monoclinic La2TaNbO8 (space group #5) by DFT-HSE06 → unit-cell parameter a 7.268 angstrom, unit-cell edge length b 11.49 angstrom, unit cell dimension c 5.164 angstrom
monoclinic Y3Pt4Ge4 (space group #12), neutral native yttrium interstitial, 33-atom supercell, elemental reference states by DFT-r2SCAN → formation enthalpy 2.28 eV
PtNiCu2 (space group I4/mmm), Zn substituting for Ni, 1 in 8 by DFT-PBEsol → mean density of states in a window of roughly ±0.4 eV centred on E_F 1.190 states/eV per atom
MgCdZn4O6, (100)-oriented slab, ~13 Å slab cut parallel to {001} of the tetragonal parent structure, with Ni occupying the outermost Zn sites by DFT-PBEsol → theoretical VBM–CBM gap 0.00 eV
MgAu14Cu (space group P4/mmm), Ag substituting for Au (site 4 of 5), 1 in 28 by SevenNet-l3i5 (machine-learned potential) → ΔE_sub 0.16 eV
CsCl-type RuSi (space group Pm-3m), W substituting for Si, 1 in 16 by MS-B86bl → mean density of states in a window of roughly ±0.4 eV centred on E_F 0.328 states/eV per atom
TaNbSi (space group Fmmm) by DFT-r2SCAN → average volume per atom 16.2 Å³/atom
tetragonal SrScSb (space group #129), (1 0 0) surface, 6.8 Å thick film by r²SCAN+SOC (remark: doubtful: it includes the strain energy of another functional's geometry) → surface energy γ 0.81 J m-2
monoclinic ZnInGeN3 (space group #4), silicon at the germanium position, 1 of 6 replaced by DFT-PBEsol → ΔE_sub -2.26 eV
monoclinic ordered Sb2S0.5Te2.5 (space group #12), free-standing 2D crystal, layer number N = 1 by rSCAN → ionization potential 4.96 eV
BaMn2As2O (space group P4/mmm), neutral H interstitial, 24-atom cell by DFT (LDA) → mean density of states in a window of roughly ±0.4 eV centred on E_F 0.636 states/eV per atom, spin polarisation of the electronic states near the Fermi level -1.58 %, total spin moment per cell 0.652 μB, maximum local spin moment 3.011 μB
rhombohedral MgCN2 (space group #166), nickel at the magnesium position, 1 of 16 replaced by HISS → theoretical largest gap near E_F 5.062 eV, theoretical highest occupied to lowest unoccupied eigenvalue gap 5.062 eV, total spin moment per cell 2 μB, maximum local spin moment 1.733 μB
cubic SrSc2O4 (space group #227), cadmium at the scandium position, 1 of 8 replaced by r²SCAN+rVV10 → total spin moment per cell 1 μB, maximum local spin moment 0.179 μB
orthorhombic BaCaZnP2 (space group #36), (1 0 0) surface, 4.2 Å thick film by DFT-HSE06 → theoretical VBM–CBM gap 1.53 eV
rhombohedral BaPt2In (space group #166), (11-20) surface, 6.9 Å thick film by DFT-r2SCAN → mean density of states in a window of roughly ±0.2 eV centred on E_F 0.314 states/eV per atom
orthorhombic Ti3Pt2Zn (space group #51), vanadium at the titanium position (next to 4 Pt, 4 Ti and 4 Zn), 1 of 12 replaced by DFT-PBEsol → unit-cell parameter a 13.45 angstrom, unit-cell edge length b 2.785 angstrom, unit cell dimension c 4.740 angstrom, mean dopant-site bond length (CN = 12) 2.730 angstrom, relative change in volume per atom -0.709 %